Computed values

Formula	System	Method	Remark	Desorption energy E_des of the volatile product [eV]
α-cristobalite SiO2(101) with a surface F concentration of 4.9 × 10¹⁴ atoms/cm²	etch step (*O)SiF3 + COF2(g) → *OCOF + SiF4(g) (COF2 breaking the last Si-O back bond; once the site has reacted with 2 HF), 1.63 nm² surface cell	rev-vdW-DF2//r2SCAN+rVV10	not checked against measurements; a better way to the gas may need less	0.22